DFT results

r²SCAN+rVV10 run on α-In2Se3-type monolayer of GaInSe3 (Se-Ga-Se-In-Se from the bottom), the polar form is the one with its fourfold metal below, uniform polarization reversal at fixed lattice, at the transition state (remark: not checked against measurements) finished: shortest Ga-Se distance (Ga with 6 neighbors) = 2.52 Å, longest Ga-Se distance (Ga with 6 neighbors) = 2.95 Å, shortest In-Se distance (In with 4 neighbors) = 2.51 Å, longest In-Se distance (In with 4 neighbors) = 2.62 Å